compound  symmetry  case  functional  mean density of states in a window of roughly ±0.2 eV centred on E_F [states/eV per atom]
Au8ZnAl2  P-1  (001) surface, 6.6 Å film  SOGGA  0.325